First-principles data

monoclinic O3 Sn2 (#14) / r2SCAN meta-GGA / density: 6.16 g/cc / formation energy with respect to competing phases: 8 meV atom⁻¹ / cohesive energy (E_coh): 4.64 eV per atom
chrysoberyl-type BeCr2O4 / r2SCAN+U / density: 4.63 g/cc / formation energy with respect to competing phases: -15 meV atom⁻¹; vs experimental value: density 4420 kg/m³
Mn2As3O6Br (P2/c) / r2SCAN+U+rVV10 / density: 4.42 g/cc / formation energy with respect to competing phases: -16 meV atom⁻¹
orthorhombic Al1 Sb3 Sr3 (#64) / r2SCAN+rVV10 / density: 4.56 g/cc / formation energy with respect to competing phases: -25 meV atom⁻¹ / cohesive energy (E_coh): 3.64 eV per atom; vs experimental value: density 4.68 g/cm³ (orthorhombic, directly measured density)